Compound; Symmetry; System; measured; Functional; Remark; Result
TaSnPtS6; P3m1, #156; under 1 GPa; -; vdW-DF-cx; -; density of states within about 0.2 eV of the Fermi energy 0.234 states/eV per atom
Cu3Au-type MnPt3; -; -; -; DFT-PBE; -; "density of states within about 0.2 eV of the Fermi energy 0.809 states/eV per atom; spin polarisation of the electronic states near the Fermi level 18.02 %; Voigt–Reuss–Hill shear modulus 86.29 GPa; E_Hill 228.5 GPa; stiffness matrix element C11 288.2 GPa; stiffness matrix element C12 179.9 GPa"
NbWAsP3; Cm, #8; (001) biaxial strain, ε_∥ = +2.4%, ε_⊥ = 0; -; DFT-PBEsol; -; "density of states within about 0.2 eV of the Fermi energy 0.455 states/eV per atom; E(ε) − E(0) 20.51 meV per atom; mean in-plane stress σ_∥ (positive = tensile) 8.438 GPa"
Hf3Nb2CN4; R-3m, #166; -; -; DFT-PBEsol; -; density of states within about 0.2 eV of the Fermi energy 0.342 states/eV per atom
BP2N; Pmm2; -; -; DFT-r2SCAN; -; "density of states within about 0.2 eV of the Fermi energy 0.187 states/eV per atom; average v_F 6.668 10⁵ m/s"
WMoRu6; P-6m2; -; -; r2SCAN+SOC; -; density of states within about 0.2 eV of the Fermi energy 0.960 states/eV per atom
CdGe2SnO5; P3m1, #156; at the lattice parameters of ZnGe2SnO5; -; r2SCAN+rVV10; -; density of states within about 0.2 eV of the Fermi energy 0.112 states/eV per atom
rutile NbO2; P42/mnm; -; -; DFT (LDA); -; density of states within about 0.2 eV of the Fermi energy 0.523 states/eV per atom
Ni4SiGe3; Pm; +1% uniaxial strain along [010]; -; DFT-r2SCAN; -; "density of states within about 0.2 eV of the Fermi energy 0.265 states/eV per atom; E(ε) − E(0) 0.560 meV per atom; σ_uniaxial (tensile > 0) 1.293 GPa"
VNiF; R3m, #160; under biaxial strain of -0.75% in the (0001) plane; -; TPSS; -; "density of states within about 0.2 eV of the Fermi energy 0.915 states/eV per atom; average v_F 2.803 10⁵ m/s"
MgZn; Pm-3m, #221; under 5 GPa; -; DFT-r2SCAN; -; "density of states within about 0.2 eV of the Fermi energy 0.280 states/eV per atom; average v_F 13.07 10⁵ m/s"
TaReS4; P-6m2, #187; -; -; PW91; -; density of states within about 0.2 eV of the Fermi energy 0.716 states/eV per atom
C49 zirconium disilicide; -; (001) biaxial strain, ε_∥ = +1%, ε_⊥ = 0; -; DFT-PBEsol; -; "density of states within about 0.2 eV of the Fermi energy 0.237 states/eV per atom; E(ε) − E(0) 3.071 meV per atom; mean in-plane stress σ_∥ (positive = tensile) 2.910 GPa"
Mn2GaAl2Ge; P4mm, #99; under biaxial strain of -0.8% in the (001) plane; -; DFT (LDA); -; "density of states within about 0.2 eV of the Fermi energy 0.341 states/eV per atom; spin polarisation of the electronic states near the Fermi level -3.78 %; largest atomic spin magnetic moment 2.232 μB"
HfTaNb2N4; P2/m; at 10 GPa; -; revTPSS; -; density of states within about 0.2 eV of the Fermi energy 0.379 states/eV per atom
Cu2SBr2; Pmmm, #47; -; -; PBEsol+D3; -; density of states within about 0.2 eV of the Fermi energy 0.917 states/eV per atom
ruthenium; -; -; -; DFT (LDA); doubtful; density of states within about 0.2 eV of the Fermi energy 0.805 states/eV per atom
LaGaAs; I-4m2, #119; under biaxial strain of -1% in the (100) plane; -; DFT-PBEsol; -; "density of states within about 0.2 eV of the Fermi energy 0.313 states/eV per atom; E(ε) − E(0) 1.256 meV per atom; mean in-plane stress σ_∥ (positive = tensile) -0.871 GPa"
rock-salt zinc telluride; Fm-3m, #225; -; ZnTe (F-43m): shear modulus = 23.5 GPa, Young's modulus = 61.1 GPa; DFT-PBE; -; "density of states within about 0.2 eV of the Fermi energy 0.506 states/eV per atom; average v_F 6.240 10⁵ m/s; Voigt–Reuss–Hill shear modulus 20.68 GPa; E_Hill 55.13 GPa; stiffness matrix element C11 90.91 GPa; stiffness matrix element C12 36.98 GPa"
LiCa2InO4; P4/mmm, #123; -; -; rSCAN; -; density of states within about 0.2 eV of the Fermi energy 0.092 states/eV per atom
Li2PbTiSe4; Pmm2, #25; -; -; DFT-PBEsol; -; density of states within about 0.2 eV of the Fermi energy 0.240 states/eV per atom
Hg3SSeTe; Imm2, #44; -; -; revPBE; -; density of states within about 0.2 eV of the Fermi energy 0.413 states/eV per atom
TiSSe; P-6m2, #187; at the lattice parameters of MoSSe; -; SCAN; -; density of states within about 0.2 eV of the Fermi energy 0.278 states/eV per atom
GaTaSe4; P2/m, #10; under uniaxial strain of +3% in the [001] direction; -; revPBE; -; density of states within about 0.2 eV of the Fermi energy 0.295 states/eV per atom